DFT results

1. AlIn4N6Sc (P3m1, trigonal), Mg incorporated on the In sublattice (Mg_In) (site 4 of 4), on 1 of 16 sublattice sites: PBEsol calculated largest energy gap near the Fermi level 0.708 eV, calculated energy separation between the highest filled and lowest empty states 0.000 eV